Y3ZnN [#221]
functional: HSE
mean density of states in a window of roughly ±0.2 eV centred on EF: 0.646 states/eV per atom
Voigt–Reuss–Hill shear modulus: 66.30 GPa
VRH Young's modulus: 158.0 GPa
elastic stiffness coefficient c11: 173.9 GPa
elastic stiffness coefficient c12: 41.29 GPa
elastic stiffness coefficient c44: 66.28 GPa